Computed values

aluminium nitride (AlN), Ti-for-Al substitution neighboring H at an interstitial site (Ti$_{Al}$–H$_{i}$), total magnetic moment 0 μB for q = +2 and 1 μB for q = +1, metastable configuration at q = +1 / DFT-HSE06 (remark: one charge is never the lowest (negative U); the pair isn't bound at some charges) / transition level above valence band (+2/+1) 3.05 eV / transition level below conduction band (+2/+1) 2.54 eV
4H-carborundum, S-for-C substitution neighboring a Si vacancy defect (SC–VSi), hexagonal C site plus cubic (k) Si site, M(q = 0) = 2 μ_B, M(q = -1) = 1 μ_B / DD-r²SCAN (remark: the spin is unsure) / transition level above valence band (0/-1) 2.02 eV / transition level below conduction band (0/-1) 1.49 eV
alpha-aluminium oxide [R$\bar{3}$c], C-for-O substitution neighboring a F-for-O substitution (CO–FO), minimum-energy configuration at every charge state / DFT-HSE06 (remark: the spin is unsure; its two charges lie on unlike sites or axes; not checked against measurements) / transition level above valence band (+1/0) 3.06 eV / pressure coefficient of the transition level's height above the valence band (+1/0) 4 meV/GPa / pressure coefficient of the transition level's depth below the conduction band (+1/0) 47 meV/GPa
m-zirconium oxide, Au-for-Zr substitution (AuZr), overall spin moment 1 μB when the defect charge is -4, 0 μB when it is -5 / DD-r²SCAN (remark: it has rearranged away from the named sites; one charge is never the lowest (negative U); an unsure charge correction) / transition level above valence band (-4/-5) 4.42 eV / transition level below conduction band (-4/-5) 1.59 eV
HfZrO4 [P21], Rh on Hf's site, an ordered alloy / DD-RSH-CAM (remark: less sure for a partly filled d or f shell) / transition level above valence band (+2/+1) 1.09 eV / transition level below conduction band (+2/+1) 5.63 eV / transition level above valence band (+1/0) 1.68 eV / transition level below conduction band (+1/0) 5.04 eV / transition level above valence band (0/-1) 2.36 eV / transition level below conduction band (0/-1) 4.36 eV
rutile germanium oxide [P4$_{2}$/mnm], Au at an interstitial site (Au$_{i}$) / DD-RSH-CAM (remark: a lower state may be missing; spin-orbit coupling matters here, and is left out; less sure for a partly filled d or f shell; the host's gap may be too wide; this method missed its lab check) / transition level above valence band (+4/+3) 1.53 eV / transition level below conduction band (+4/+3) 3.67 eV / transition level above valence band (+3/+2) 2.01 eV / transition level below conduction band (+3/+2) 3.19 eV / transition level above valence band (+2/+1) 3.28 eV / transition level below conduction band (+2/+1) 1.91 eV
hexagonal lanthanum(III) oxide [P$\bar{3}$m1], Fe-for-La substitution (FeLa), overall spin moment 7 μB when the defect charge is +2, 6 μB when it is +1 / DD-r²SCAN (remark: the host itself traps this carrier about as well) / transition level above valence band (+2/+1) 1.15 eV / transition level below conduction band (+2/+1) 4.88 eV
orthorhombic germanium monoselenide, Mn at an interstitial site (Mn$_{i}$) / DFT-HSE06 (remark: a lower state may be missing; less sure for a partly filled d or f shell; this method missed its lab check) / transition level above valence band (+2/0) 0.73 eV / transition level below conduction band (+2/0) 0.64 eV
zeta-niobia, K-for-Nb substitution (KNb) / DD-RSH-CAM / transition level above valence band (+4/-1) 2.14 eV / transition level below conduction band (+4/-1) 2.68 eV / transition level above valence band (-1/-2) 2.60 eV / transition level below conduction band (-1/-2) 2.22 eV / transition level above valence band (-2/-4) 2.76 eV / transition level below conduction band (-2/-4) 2.06 eV
baddeleyite-type hafnium dioxide, Mg-for-Hf substitution neighboring a Nb-for-Hf substitution (MgHf–NbHf), minimum-energy configuration at every charge state / DFT-r2SCAN (remark: its two charges lie on unlike sites or axes; not checked against measurements) / transition level above valence band (-1/-2) 3.65 eV / pressure coefficient of the transition level's height above the valence band (-1/-2) 29 meV/GPa / pressure coefficient of the transition level's depth below the conduction band (-1/-2) -23 meV/GPa
zinc(II) oxide (ZnO), Na-for-Zn substitution neighboring an O vacancy defect (NaZn–VO), overall spin moment 1 μB when the defect charge is 0, 0 μB when it is -1 / HISS (remark: one charge is never the lowest (negative U); this method missed its lab check) / transition level above valence band (0/-1) 2.65 eV / transition level below conduction band (0/-1) 0.82 eV
ordered Mg$_{0.25}$Zn$_{0.75}$Se [P$\bar{4}$3m], H-for-Se substitution (HSe), ordered phase of the alloy / G₀W₀@r²SCAN + r²SCAN relaxation energies (remark: the host's gap may be too narrow; not converged with the cell's size; not checked against measurements) / transition level above valence band (+1/-1) 2.48 eV